| formula | system | functional | remark | vacuum potential energy step change from the unmodified surface, relative to the deep-slab potential [eV] |
|---|---|---|---|---|
| GaN(10-10) passivated by one NH2 on each outermost Ga and one H on each outermost N, with 1.0 HCl per nm² adsorbed | cell area 0.99 nm² | rev-vdW-DF2//r2SCAN+rVV10 | - | 0.78 |
| initially bare Si(111), with adatoms and rest atoms (2×2), after adsorbing 7.8 HCl per nm² | 1.53 nm² cell | rev-vdW-DF2//r2SCAN+rVV10 | a rebuilt layer, which a real surface needn't reach; r2SCAN+rVV10 missed its lab check on level shifts | 0.67 |
| a rearranged form of amorphous Si3N4 with NH2 and NH, after replacing 0.9 NH2 per nm² by Br | 1.16 nm² cell | RPBE//r2SCAN+rVV10 | one patch of a glass that a learned potential made; the starting surface has a lower form | 0.23 |
| 1.5 O per nm² adsorbed on fully H-capped Ge(110) (one H on every topmost Ge) | cell area 1.36 nm² | r2SCAN+rVV10 | this method missed its lab check on level shifts | 0.27 |